At the r²SCAN level, an Au substitutional on Pt in cubic LiLaPtSn (space group F-43m) (site fraction 1/8) shows a substitution energy E<sub>sub</sub> of 1.12 eV.
At the rMS-RPBEl level, monoclinic Ca<sub>2</sub>Pt<sub>2</sub>Sn (space group C2/m) shows an electronic DOS in a window of about ±0.4 eV centered on the Fermi energy of 0.448 states/eV per atom.
According to r2SCAN+rVV10, Co substituting for Ni in MgNi2P2 (space group I4/mmm) (1 in 10) has an electronic DOS in a window of about ±0.4 eV centered on the Fermi energy of 0.442 states/eV per atom.
At the HSE06 level, a thin (100)-oriented layer of SrPtAuSn<sub>2</sub> (slab thickness of about 9 Å, indexed in the ordered cell, Sn atoms nearest the surface replaced with In) (remark: doubtful) shows an electronic DOS in a window of about ±0.2 eV centered on the Fermi energy of 0.398 states/eV per atom.
According to PET-MAD-S 1.6 (machine-learned potential), CaPt2GaSi (space group P4/nmm) has an enthalpy of formation of -1.00 eV atom⁻¹.
At the PET-MAD-S 1.6 (machine-learned potential) level, rhombohedral MgAgCl<sub>3</sub> (space group R-3) shows a V/N of 22.3 Å^3/atom.
According to PBEsol, a Sn substitutional on Sb in rhombohedral La<sub>3</sub>Mn<sub>2</sub>Sb<sub>3</sub>O<sub>14</sub> (space group R-3m) (site fraction 1/6) has a total magnetization of the cell of 19 μB and a maximum site-projected spin moment of 4.115 μB.
At the r2SCAN+rVV10 level, the (001) surface of RhSbS (space group P213) (12.0 Å film) shows an electron affinity (EA) of 4.65 eV.
According to PBEsol, a (010) film of Ti3Ir2NiIn2Al (about 13 Å thick (on the ordered crystal's own axes)) has an a of 3.031 angstrom, a b-axis length of 7.332 angstrom, an average nearest-neighbor distance of 2.534 angstrom and an out-of-plane distance between the outermost atoms of 10.65 angstrom.
According to rev-vdW-DF2, monoclinic ordered Ta<sub>0.25</sub>Nb<sub>0.75</sub>As<sub>0.25</sub>P<sub>0.75</sub> (space group C2) has a calculated gap between the highest occupied and lowest unoccupied levels of 0.000 eV.
According to HSE12s, ScCr2Te4 (space group C2/m) has a calculated energy band gap of 0.00 eV.
According to r²SCAN, Ag7Cu3 (space group Amm2) has an enthalpy of formation of 0.07 eV atom⁻¹.
According to HSE06, neutral Hf on the Ti site in cubic ordered Hf<sub>0.5</sub>Ti<sub>0.5</sub>Cr<sub>2</sub> (space group F-43m) (simulation box of 24 atoms) has an electronic DOS in a window of about ±0.4 eV centered on the Fermi energy of 0.435 states/eV per atom.
At the r²SCAN level, the (010) surface of Ba3NF3 (space group P21/m) (10.0 Å film) shows a surface energy γ of 0.57 J/m².
At the PBEsol level, P<sub>2</sub>Ru<sub>2</sub>Tb(100) surface (space group I4/mmm, #139) (4.0 Å thick film) shows a surface energy γ of 2.15 J/m².
According to HSE06, a neutral Li interstitial defect in rhombohedral Y<sub>6</sub>VO<sub>12</sub> (space group R-3) (simulation box of 38 atoms) has an electronic DOS in a window of about ±0.4 eV centered on the Fermi energy of 0.206 states/eV per atom, a spin polarization P close to the Fermi level of -48.65 %, a total magnetization of the cell of 1 μB and a maximum site-projected spin moment of 0.144 μB.
At the r²SCAN level, an Ag substitutional on Ni (site 1 of 5) in rhombohedral Pt<sub>2</sub>PdNi<sub>5</sub> (space group R3m) (5% Ag doping) shows an electronic DOS in a window of about ±0.4 eV centered on the Fermi energy of 0.907 states/eV per atom, a spin polarization P close to the Fermi level of -66.91 %, a total magnetization of the cell of 17.9 μB and a maximum site-projected spin moment of 0.983 μB.
At the r²SCAN level, a Na substitutional on Cu in 2H delafossite YCuO<sub>2</sub> (site fraction 1/8) shows a substitution energy E<sub>sub</sub> of -1.17 eV.
According to rVV10, a sheet of ZrSn2S4Se2 (space group C2/m) (2 layers) has a calculated energy band gap of 0.49 eV.
At the WC level, a (110)-oriented surface of tetragonal sodium borohydride (space group P4<sub>2</sub>/nmc) (film 9.0 angstroms in thickness) shows an electron affinity (EA) of 0.89 eV.
According to optB88-vdW, a neutral W vacancy (site 1 of 4) in Ta2W4CN5 (space group P3m1) (48-atom cell) has an electronic DOS in a window of about ±0.4 eV centered on the Fermi energy of 0.322 states/eV per atom.
According to HSE06, a (11-20)-oriented surface of trigonal GaSiO<sub>3</sub> (space group P-31m) (film 4.7 angstroms in thickness) (remark: doubtful: the cells may differ in a second way, such as a distortion that only some of them made, so their differences needn't come from the stated change) has a surface energy γ of 0.97 J/m².
According to r2SCAN+D3(BJ), tetragonal Nb<sub>5</sub>Se<sub>2</sub> (space group I4/mmm) has an enthalpy of formation of -0.53 eV atom⁻¹.
At the PBEsol level, trigonal BaBi<sub>2</sub>O<sub>6</sub> (space group P-31m) (remark: doubtful) shows a harmonic mean of the directional hole effective masses of 3.313 m₀.
At the LDA level, a (100)-oriented surface of tetragonal TiFe<sub>2</sub>Al<sub>5</sub> (space group I4/mmm) (film 9.8 angstroms in thickness) shows a workfunction of 4.31 eV.
At the LDA level, a (110)-oriented surface of orthorhombic Zr<sub>2</sub>Pt<sub>3</sub>Si<sub>4</sub> (space group Cmce) (film 5.1 angstroms in thickness) shows an electronic DOS in a window of about ±0.2 eV centered on the Fermi energy of 0.485 states/eV per atom.
According to MS-PBEl, a (001)-oriented surface of orthorhombic BaAsF (space group Cmcm) (film 10.7 angstroms in thickness) (remark: doubtful: it includes the strain energy of another functional's geometry) has a surface energy γ of 0.35 J/m².
At the PBEsol level, Ta2WAl (space group P4/mmm) shows an electronic DOS in a window of about ±0.2 eV centered on the Fermi energy of 0.542 states/eV per atom, a ⟨v<sub>F</sub>⟩ of 3.829 10⁵ m/s, a Hill-averaged shear modulus G<sub>H</sub> of 91.45 GPa, an aggregate Young's modulus Y (VRH) of 239.2 GPa, a C<sub>11</sub> of 291.1 GPa and a C<sub>12</sub> of 179.4 GPa.
According to HSE06, an Ir substitutional on Ag in cubic AgBC<sub>4</sub>N<sub>4</sub> (silver tetracyanoborate) (space group P-43m) (site fraction 1/4) has a mean dopant-site bond length (CN = 4) of 1.946 angstrom.
At the HSE12s level, a thin (10-10)-oriented layer of BaCu<sub>2</sub>Al (slab thickness of about 7 Å, indexed in the ordered cell, Cu atoms nearest the surface replaced with Au) (remark: doubtful) shows an electronic DOS in a window of about ±0.2 eV centered on the Fermi energy of 0.455 states/eV per atom.
According to MACE-MPA-0 (machine-learned potential), a neutral Cu vacancy in trigonal InAuCuBi (space group P3m1) (36-atom cell, μ<sub>i</sub> = μ<sub>i</sub>(pure element)) has a formation energy of 0.09 eV.
At the PBEsol level, a Ge substitutional on As (site 1 of 2) in orthorhombic ordered LaAs<sub>0.8</sub>Sb<sub>0.2</sub> (space group Immm) (site fraction 1/12) (remark: doubtful: it relaxed to a cell whose proportions differ from the given one's by over 8%) shows a substitution energy E<sub>sub</sub> of 2.01 eV.